Computed values

Calculations on aqueous [Ru(CH2N5)(OH)(H2O)4] (octahedral, singlet, ligand bound by 1 ring N; ligand, in any protonation state: 5-aminotetrazolate) with B3LYP-D4/C-PCM with no outer waters yield a Ru–N(ring) bond length of 1.983 Å, a bond distance between ruthenium and the hydroxyl oxygen of 2.065 Å, a d_min(Ru–OH2) of 2.156 Å and a greatest ruthenium–oxygen bond length to an aqua ligand of 2.212 Å.